Simulation summary

## Sc$_3$ZnAl$_3$Ge$_2$ in P31m, Ga$_\text{Ge}$, 1 in 6
DFT-LDA results
remark: doubtful: it includes the strain energy of another functional's geometry
substitution energy: 0.33 eV

## Ag$_3$InAl$_2$Se$_6$ in I-4, Cd$_\text{Al}$ (site 3 of 3), 1 in 4
r2SCAN meta-GGA results
substitution energy: 1.82 eV

## SrTa4O11 in P6322, Cd substituting for Ta (site 2 of 2), 1 in 8
r2SCAN meta-GGA results
substitution energy: 12.03 eV

## MnCo$_3$PtNi$_3$ in Pmm2, Ga$_\text{Pt}$, 1 in 4
PET-OMat-S (machine-learned potential) results
substitution energy: -0.45 eV

## ThPt$_4$Ge$_{12}$ in Im-3, Au$_\text{Pt}$, 1 in 8
r²SCAN+SOC results
remark: doubtful: it includes the strain energy of another functional's geometry
substitution energy: 0.99 eV

## Na$_2$CdSnS$_4$ in I-4, Li$_\text{Na}$ (site 2 of 2), 1 in 8
SevenNet-0 (machine-learned potential) results
substitution energy: -0.01 eV

## Cu$_2$GeS$_3$ in Imm2, Sb$_\text{S}$ (next to 3 Cu and 1 Ge), 1 in 15
r2SCAN meta-GGA results
substitution energy: 2.07 eV

## HfPtSi in Pnma, Fe$_\text{Si}$, 1 in 8
AM05 results
remark: doubtful: it includes the strain energy of another functional's geometry
substitution energy: 2.60 eV

## Y2TeSe in R3m, Br substituting for Se, 1 in 7
r2SCAN meta-GGA results
substitution energy: 2.11 eV

## Li2InGaSe4 in I-4, Pb substituting for Ga, 1 in 5
r2SCAN meta-GGA results
substitution energy: 1.60 eV

## Ba$_3$TiSn$_2$O$_9$ in P-3m1, Pb$_\text{Sn}$, 1 in 4
DFT (PBEsol) results
substitution energy: 2.74 eV

## Lu$_2$Si$_2$O$_7$ in C2/m, Rh$_\text{Lu}$, 1 in 6
SevenNet-l3i5 (machine-learned potential) results
substitution energy: 9.20 eV

## Mg$_2$ScTi$_3$S$_8$ in R-3m, Se$_\text{S}$ (next to 1 Mg and 3 Ti), 1 in 16
r2SCAN meta-GGA results
substitution energy: 0.47 eV

## CdSnZn2Te4 in I-4, In substituting for Cd, 1 in 4
r2SCAN meta-GGA results
remark: doubtful
substitution energy: 0.80 eV

## Sr$_2$Ni$_9$Ga in Cmmm, Al$_\text{Ga}$, 1 in 4
r2SCAN meta-GGA results
remark: doubtful
substitution energy: -0.04 eV

## Hf$_2$ZrTaS$_8$ in P2/m, Nb$_\text{Hf}$ (site 1 of 2), 1 in 4
PET-OMAD-S (machine-learned potential) results
remark: doubtful: it includes the strain energy of another functional's geometry
substitution energy: 1.86 eV